Computed values

beta-silicon nitride [P6₃/m], C_N–Va_N complex, charge -1, spin 1/2, on the N site with 3 Si at a mean 1.73 Å and the N site with 3 Si at a mean 1.74 Å, about Cs symmetry, nucleus: N with 3 Si at 1.72 to 1.77 Å, 1.77 Å from the atom with the most spin; DD-PBE0 on HSE06 geometries; ¹⁴N isotropic hyperfine coupling constant: 32.8 MHz; b(¹⁴N) in A∥ = a + 2b: 3.82 MHz; ¹⁴N NQCC: -2.28 MHz; spin-up minus spin-down electron count in the atom's Voronoi cell: 0.081 electrons
hexagonal gallium nitride, O_N–Fᵢ complex, charge +1, spin 1/2, about C1 symmetry, nucleus: N with 4 Ga at 1.93 to 1.96 Å, 2.77 Å from the atom with the most spin; r2SCAN on HSE06 geometries (remark: this charge is never the stable one; in a test radical the isotropic part was over 25% off the all-electron value); ¹⁴N isotropic hyperfine coupling constant: 14.1 MHz; b(¹⁴N) in A∥ = a + 2b: 4.35 MHz